Crystal  Space group  Method  MCA constant [MJ/m³]  E_MAE [meV per magnetic atom]  Magnetocrystalline anisotropy field μ₀H_A [T]  Magnetic hardness parameter  Theoretical (BH)_max [kJ/m³]  μ₀M_spin [T]
TaMn2B4  Immm  r²SCAN with spin–orbit coupling  0.39  0.075  1.1  0.81  151  0.87